{"compound": "monoclinic Y3AuGa3 intermetallic", "space_group": "No. 12", "method": "r²SCAN", "formation energy [eV/atom]": -0.82}
{"compound": "C10H15N3O8", "space_group": "P1", "method": "HSE06", "calculated band gap [eV]": 5.76}
{"compound": "tetragonal Ca2Au4Zn3Sn intermetallic", "space_group": "No. 115", "method": "r²SCAN", "states at the Fermi level [per eV per atom]": 0.41}
{"compound": "orthorhombic CrSn2 intermetallic", "space_group": "No. 70", "method": "r²SCAN", "elastic constant (C44) [GPa]": 36.3, "elastic constant (C55) [GPa]": 36.5, "elastic constant (C66) [GPa]": 37.9}
{"compound": "orthorhombic Sr2Rh5B4 (strontium rhodium boride)", "space_group": "No. 69", "method": "r²SCAN", "elastic constant (C11) [GPa]": 329, "elastic constant (C12) [GPa]": 84.4, "elastic constant (C13) [GPa]": 87.0, "elastic constant (C22) [GPa]": 240, "elastic constant (C23) [GPa]": 108, "elastic constant (C33) [GPa]": 341}
{"compound": "orthorhombic PbMgNiO4 (lead magnesium nickel oxide)", "space_group": "No. 74", "method": "r2SCAN+U", "field gradient Vzz (Pb) [×10²¹ V/m²]": -20.3, "field gradient's asymmetry (Pb)": 0.42, "field gradient Vzz (Mg) [×10²¹ V/m²]": -0.20, "field gradient's asymmetry (Mg)": 0.29, "quadrupole coupling size (Mg) [MHz]": 0.970, "highest NQR line (Mg) [MHz]": 0.286}
{"compound": "monoclinic CoNi2 intermetallic", "space_group": "No. 12", "method": "r²SCAN", "site moments (Co) [μB]": 1.96}
{"compound": "tetragonal PdCu6Au intermetallic", "space_group": "No. 123", "method": "r²SCAN", "shear modulus [GPa]": 59.7, "Young's modulus [GPa]": 160, "Poisson ratio": 0.34, "density [g/cm³]": 11.2, "hydrostatic bulk modulus [GPa]": 166, "universal anisotropy index": 1.1}
{"compound": "cubic NaDyPd6O8 (sodium dysprosium palladium oxide)", "space_group": "No. 200", "method": "r²SCAN", "states at the Fermi level [per eV per atom]": 0.14}
{"compound": "tetragonal Ag1 Al1 Ge1 Te4", "space_group": "No. 82", "method": "r2SCAN+rVV10", "elastic constant (C16) [GPa]": -0.4}
{"compound": "trigonal AcMgAgP2 (actinium magnesium silver phosphide)", "space_group": "No. 156", "method": "r2SCAN shifted to the HSE06 gap", "refractive index at long wavelengths": 3.19, "electronic permittivity": 10.2, "refractive index at 589 nm": 4.19, "birefringence at long wavelengths": 0.013, "birefringence at 589 nm": 0.010, "onset of direct absorption at 1 per μm [eV]": 2.00}
{"compound": "monoclinic O15 P5 W1", "space_group": "No. 11", "method": "r2SCAN+U+rVV10", "calculated least direct gap [eV]": 1.27, "calculated band gap with spin-orbit coupling [eV]": 1.19}
{"compound": "monoclinic Sr2Ni3F10 (strontium nickel fluoride)", "space_group": "No. 12", "method": "r2SCAN+U", "bulk modulus [GPa]": 85}
{"compound": "rhombohedral Ba2 Ca1 O6 Sb1", "space_group": "No. 148", "method": "r²SCAN", "field gradient Vzz (O) [×10²¹ V/m²]": 3.75, "field gradient's asymmetry (O)": 0.01, "quadrupole coupling size (O) [MHz]": 2.32, "highest NQR line (O) [MHz]": 0.696}
{"compound": "orthorhombic Co1 Ga2 O8 Te1", "space_group": "No. 65", "method": "r2SCAN + spin-orbit coupling", "orbital moments (spins along c, Co) [μB]": 0.026, "orbital moments (spins along b, Co) [μB]": 0.005}
{"compound": "tetragonal Sr2InBi5 intermetallic", "space_group": "No. 139", "method": "r2SCAN+rVV10", "reflectance (450 nm) [%]": 70, "reflectance (550 nm) [%]": 74, "reflectance (633 nm) [%]": 77, "reflectance (650 nm) [%]": 78}
{"compound": "orthorhombic BaPt2Al5 intermetallic", "space_group": "No. 71", "method": "r²SCAN", "electrons per atom (filled shells, Ba 5p)": 5.9, "band centre from the Fermi level (filled shells, Ba 5p) [eV]": -13.27, "electrons per atom (filled shells, Pt 5d)": 9.1, "band centre from the Fermi level (filled shells, Pt 5d) [eV]": -4.40, "electrons per atom (filled shells, Al 3p)": 2.2, "band centre from the Fermi level (filled shells, Al 3p) [eV]": -3.40}
{"compound": "tetragonal ordered Cd0.5Zn0.5SnAs2", "space_group": "No. 82", "method": "HSE06", "calculated least direct gap [eV]": 0.51, "calculated band gap with spin-orbit coupling [eV]": 0.39, "calculated least direct gap with spin-orbit coupling [eV]": 0.39}
{"compound": "trigonal NiAlIrO6 (nickel aluminum iridium oxide)", "space_group": "No. 163", "method": "r2SCAN+U", "quadrupole coupling size (Al) [MHz]": 0.616, "highest NQR line (Al) [MHz]": 0.185, "field gradient Vzz (O) [×10²¹ V/m²]": 5.62, "field gradient's asymmetry (O)": 0.33, "quadrupole coupling size (O) [MHz]": 3.48, "highest NQR line (O) [MHz]": 1.02}
{"compound": "monoclinic Mg8Pd2Au intermetallic", "space_group": "No. 12", "method": "r²SCAN", "elastic constant (C11) [GPa]": 61.1, "elastic constant (C12) [GPa]": 34.8, "elastic constant (C13) [GPa]": 46.5, "elastic constant (C22) [GPa]": 106, "elastic constant (C23) [GPa]": 55.2, "elastic constant (C33) [GPa]": 102}
{"compound": "tetragonal Ca2Pt4Ga3Bi intermetallic", "space_group": "No. 115", "method": "r²SCAN", "electrons per atom (filled shells, Pt 5d)": 9.1, "band centre from the Fermi level (filled shells, Pt 5d) [eV]": -3.56, "electrons per atom (filled shells, Ga 4s)": 1.3, "band centre from the Fermi level (filled shells, Ga 4s) [eV]": -6.83, "electrons per atom (filled shells, Ga 4p)": 2.4, "band centre from the Fermi level (filled shells, Ga 4p) [eV]": -3.57}
{"compound": "orthorhombic Sr2BiMnSe5 (strontium bismuth manganese selenide)", "space_group": "No. 36", "method": "r2SCAN+rVV10", "sizes of spin moments (with spin-orbit coupling, Mn) [μB]": 3.81, "net spin moment (with spin-orbit coupling) [μB per formula unit]": 4.00}
{"compound": "tetragonal VNi9Sn2 intermetallic", "space_group": "No. 123", "method": "r²SCAN", "elastic constant (C11) [GPa]": 292, "elastic constant (C12) [GPa]": 154, "elastic constant (C13) [GPa]": 158, "elastic constant (C33) [GPa]": 283, "elastic constant (C44) [GPa]": 112, "elastic constant (C66) [GPa]": 117}
{"compound": "tetragonal Y3RuAg2 intermetallic", "space_group": "No. 123", "method": "r²SCAN", "formation energy [eV/atom]": -0.36}
{"compound": "DyAl", "space_group": "Pm-3m", "method": "r²SCAN", "colour CIELAB (L*)": 84, "colour CIELAB (a*)": -3, "colour CIELAB (b*)": 4, "colour CIELAB (C*)": 5}
{"compound": "trigonal SrRuVO6 (strontium ruthenium vanadium oxide)", "space_group": "No. 143", "method": "r²SCAN", "nearest neighbours (V–O) [Å]": 1.77, "nearest neighbours (Ru–O) [Å]": 1.88, "nearest neighbours (Sr–O) [Å]": 2.50}
{"compound": "orthorhombic ordered Na2AgSb0.5P0.5", "space_group": "No. 38", "method": "r²SCAN", "energy above hull [meV/atom]": 11, "cohesive energy [eV/atom]": 2.43, "density [g/cm³]": 4.00, "formation energy with spin-orbit coupling [eV/atom]": -0.431}
{"compound": "cubic Mn6NiGaN2 (manganese nickel gallium nitride)", "space_group": "No. 225", "method": "r²SCAN", "colour CIELAB (L*)": 74, "colour CIELAB (a*)": 1, "colour CIELAB (b*)": 0.00, "colour CIELAB (C*)": 1}
{"compound": "triclinic Al2 Ba1 Ge1 S6", "space_group": "No. 1", "method": "r²SCAN", "elastic constant (C24) [GPa]": 4.4, "elastic constant (C25) [GPa]": 2.2, "elastic constant (C26) [GPa]": -8.9, "elastic constant (C34) [GPa]": -3.3, "elastic constant (C35) [GPa]": 6.0, "elastic constant (C36) [GPa]": 1.7}
{"compound": "monoclinic K3Pu2VS6 (potassium plutonium vanadium sulfide)", "space_group": "No. 12", "method": "r²SCAN", "states at Fermi level with spin-orbit coupling [per eV per atom]": 0.33}
{"compound": "cubic Ag1 As1 Cl6 Rb2", "space_group": "No. 225", "method": "r2SCAN+rVV10", "mean Bader charge (Rb) [e]": 0.89, "mean Bader charge (Ag) [e]": 0.66, "mean Bader charge (As) [e]": 1.32, "mean Bader charge (Cl) [e]": -0.63}
{"compound": "orthorhombic Ba7 P1 S5", "space_group": "No. 63", "method": "r2SCAN+rVV10", "nearest neighbours (Ba–S) [Å]": 3.11, "nearest neighbours (Ba–P) [Å]": 3.25}